{"formula": "low-density amorphous InGaZnO₄ (5.53 g/cm³)", "case": "Ga atom (bonded to 5 O at 1.83 to 2.04 Å), melt-quench model no. 7, without defects", "xc": "r²SCAN with semicore states", "remark": "such values missed their lab check; a learned potential made the glass", "⁷¹Ga quadrupole coupling constant (C_Q) [MHz]": 14.8}